formula & space group & method & magnetization M [μB/atom] \\
\hline
PdPt9Sb2Se6 & No. 1 & r²SCAN & 0.0 \\
ordered Mg2.75Hg0.25As2 & No. 80 & r2SCAN+rVV10 & 0.0 \\
Cu2BeSiS4 & No. 82 & r²SCAN & 0.0 \\
NaBaMgGaS4 & I-4 & r²SCAN & 0.0 \\
CrVO2(OH)2 & Pm & r2SCAN+rVV10 & 0.0 \\
LiW2O6 & No. 136 & r²SCAN & 0.0 \\
marcasite-type FeP2 & No. 58 & r²SCAN & 0.0 \\
BaZn13 & No. 226 & r²SCAN & 0.0 \\
Fe3Co2Ga3 & No. 65 & r²SCAN & 1.1 \\
cubic K3Bi & - & r2SCAN+rVV10 & 0.0 \\
IrIn3 & No. 136 & r2SCAN+rVV10 & 0.0 \\
V4C3 & No. 65 & r²SCAN & 0.0 \\
BaPd & Fm-3m & r²SCAN & 0.0 \\
TiTaO4 & No. 14 & r2SCAN+U & 0.0 \\
CoFe3Rh8O16 & Cm & r2SCAN+U & 0.0 \\
Zn2SnSb2I2 & No. 115 & r2SCAN+rVV10 & 0.0 \\